| Compound | Symmetry | System | Method | Remark | Result |
|---|---|---|---|---|---|
| hafnium(IV) silicate (HfSiO4) | I41/amd | H interstitial | HSE06 | shallow levels aren't counted | highest stable q 1 e; lowest stable charge state q_min -1 e |
| Cs4MnAs2S8 (001) | P-1 | terminated by Cs over 2 S, from the bulk band edges | r2SCAN+rVV10 | - | conduction band minimum below the vacuum level 1.57 eV |
| Ba3NiRu2O9 | P63/mmc | (0001) surface, ending in half a plane of Ni over BaO3 | r2SCAN+U | - | μ_loc (topmost Ni atoms) 1.49 μ_B; μ_loc (topmost Ru atoms) 1.29 μ_B |
| Ba3YMnS6 (10-11) | R-3c | terminated by S over BaY and, on the other side, terminated by Ba over S | r2SCAN+rVV10 | - | avg. surface energy γ_s 0.82 J/m^2; mean direction-averaged surface stress (tensile positive) 0.5 N/m |